Simulation summary

When wulfenite (PbMoO4) (I4_1/a) (metal: Li, role: anode) is calculated with r²SCAN+rVV10, the average voltage vs. Li down to 0.05 V is 1.17 V, the lithium storage capacity with a lower cutoff voltage of 0.05 V is 858 mAh/g and the volume change on Li uptake down to 0.05 V is 129 %. When Ti2NbO3 (P-62m) is calculated with DFT (r2SCAN), the average voltage vs. Li down to 0.05 V is 0.45 V, the lithium storage capacity with a lower cutoff voltage of 0.05 V is 529 mAh/g and the volume change on Li uptake down to 0.05 V is 71 %. We ran r²SCAN+rVV10 on TaNbO5 (Cc) and found that its average voltage vs. Li down to 0.05 V is 0.89 V, its lithium storage capacity with a lower cutoff voltage of 0.05 V is 757 mAh/g and its volume change on Li uptake down to 0.05 V is 86 %. We ran r²SCAN+rVV10 on Sc2ZrS4 (Cmmm) and found that its average voltage vs. Li down to 0.05 V is 0.41 V, its lithium storage capacity with a lower cutoff voltage of 0.05 V is 693 mAh/g and its volume change on Li uptake down to 0.05 V is 85 %. When GeNb3S6 (P6_3/mcm) is calculated with DFT (r2SCAN), the average voltage vs. Li down to 0.05 V is 1.12 V, the lithium storage capacity with a lower cutoff voltage of 0.05 V is 776 mAh/g and the volume change on Li uptake down to 0.05 V is 105 %. When MnU2O6 (Immm) is calculated with r²SCAN+rVV10, the average voltage vs. Li down to 0.05 V is 0.63 V, the lithium storage capacity with a lower cutoff voltage of 0.05 V is 513 mAh/g and the volume change on Li uptake down to 0.05 V is 76 %. When Fe7O9F3 (P1) (metal: Li, role: anode) is calculated with r²SCAN+U, the average voltage vs. Li down to 0.05 V is 1.80 V, the lithium storage capacity with a lower cutoff voltage of 0.05 V is 951 mAh/g and the volume change on Li uptake down to 0.05 V is 69 %. We ran DFT (r2SCAN) on delafossite YCuO2 (R-3m) and found that its average voltage vs. Li down to 0.05 V is 1.51 V, its lithium storage capacity with a lower cutoff voltage of 0.05 V is 223 mAh/g and its volume change on Li uptake down to 0.05 V is 9 %. When monoclinic LaNbO4 is calculated with DFT (r2SCAN), the average voltage vs. Li down to 0.05 V is 0.70 V, the lithium storage capacity with a lower cutoff voltage of 0.05 V is 453 mAh/g and the volume change on Li uptake down to 0.05 V is 41 %. We ran DFT (r2SCAN) on Ti4NbO5 (C2/m) and found that its average voltage vs. Li down to 0.05 V is 0.40 V, its lithium storage capacity with a lower cutoff voltage of 0.05 V is 539 mAh/g and its volume change on Li uptake down to 0.05 V is 63 %. We ran r²SCAN+rVV10 on Zr2MoO6 (P-1) and found that its average voltage vs. Li down to 0.05 V is 1.17 V, its lithium storage capacity with a lower cutoff voltage of 0.05 V is 430 mAh/g and its volume change on Li uptake down to 0.05 V is 46 %. We ran DFT (r2SCAN) on UTiO4 (C2/c) and found that its average voltage vs. Li down to 0.05 V is 0.38 V, its lithium storage capacity with a lower cutoff voltage of 0.05 V is 587 mAh/g and its volume change on Li uptake down to 0.05 V is 76 %. We ran DFT (r2SCAN) on GdVO4 (I4_1/amd) (metal: Li, role: anode) and found that its average voltage vs. Li down to 0.05 V is 0.93 V, its lithium storage capacity with a lower cutoff voltage of 0.05 V is 492 mAh/g and its volume change on Li uptake down to 0.05 V is 36 %. We ran r²SCAN+rVV10 on Sc3UZrS5 (R3m) and found that its average voltage vs. Li down to 0.05 V is 0.24 V, its lithium storage capacity with a lower cutoff voltage of 0.05 V is 429 mAh/g and its volume change on Li uptake down to 0.05 V is 88 %. When UMoO5 (P2221) is calculated with r²SCAN+rVV10, the average voltage vs. Li down to 0.05 V is 1.02 V, the lithium storage capacity with a lower cutoff voltage of 0.05 V is 647 mAh/g and the volume change on Li uptake down to 0.05 V is 59 %. When Li4SbS2Br3 (P2_1/m) (metal: Li, role: anode) is calculated with r²SCAN+D4, the average voltage vs. Li down to 0.05 V is 1.48 V, the lithium storage capacity with a lower cutoff voltage of 0.05 V is 355 mAh/g and the volume change on Li uptake down to 0.05 V is 40 %. When YFeBr (P-3m1) (metal: Li, role: anode) is calculated with r²SCAN+rVV10, the average voltage vs. Li down to 0.05 V is 0.53 V, the lithium storage capacity with a lower cutoff voltage of 0.05 V is 119 mAh/g and the volume change on Li uptake down to 0.05 V is 19 %.